Simulation summary

With DFT (r2SCAN), we obtain for MgRh₂PdC (P4/mmm, #123) a spectral reflectance R(λ) at 450 nm of 47 %, a spectral reflectance R(λ) at 550 nm of 57 %, a spectral reflectance R(λ) at 633 nm of 60 % and a spectral reflectance R(λ) at 650 nm of 61 %.

Calculations on WRh₂Pt (I4/mmm, #139) with DFT (r2SCAN) yield a spectral reflectance R(λ) at 450 nm of 65 %, a spectral reflectance R(λ) at 550 nm of 64 %, a spectral reflectance R(λ) at 633 nm of 61 % and a spectral reflectance R(λ) at 650 nm of 60 %.

Calculations on CaZnAl (R3̄m, #166) with DFT (r2SCAN) yield a spectral reflectance R(λ) at 450 nm of 56 %, a spectral reflectance R(λ) at 550 nm of 65 %, a spectral reflectance R(λ) at 633 nm of 70 % and a spectral reflectance R(λ) at 650 nm of 71 %.

With DFT (r2SCAN), we obtain for Mg₁₄NiCu (Amm2, #38) a spectral reflectance R(λ) at 450 nm of 86 %, a spectral reflectance R(λ) at 550 nm of 86 %, a spectral reflectance R(λ) at 633 nm of 85 % and a spectral reflectance R(λ) at 650 nm of 85 %.

Calculations on Rb₂TlSb₂ (C2/m, #12) with r2SCAN+rVV10 yield a spectral reflectance R(λ) at 450 nm of 33 %, a spectral reflectance R(λ) at 550 nm of 31 %, a spectral reflectance R(λ) at 633 nm of 29 % and a spectral reflectance R(λ) at 650 nm of 29 %.

With DFT (r2SCAN), we obtain for CaPtCu (Imma) a spectral reflectance R(λ) at 450 nm of 53 %, a spectral reflectance R(λ) at 550 nm of 53 %, a spectral reflectance R(λ) at 633 nm of 58 % and a spectral reflectance R(λ) at 650 nm of 60 %.

Calculations on Au₁₄ZnGa (Cmmm, #65) with DFT (r2SCAN) yield a spectral reflectance R(λ) at 450 nm of 47 %, a spectral reflectance R(λ) at 550 nm of 60 %, a spectral reflectance R(λ) at 633 nm of 82 % and a spectral reflectance R(λ) at 650 nm of 84 %.

With DFT (r2SCAN), we obtain for Pd₃Bi₂Se₂ (I2₁3, #199) a spectral reflectance R(λ) at 450 nm of 52 %, a spectral reflectance R(λ) at 550 nm of 48 %, a spectral reflectance R(λ) at 633 nm of 51 % and a spectral reflectance R(λ) at 650 nm of 52 %.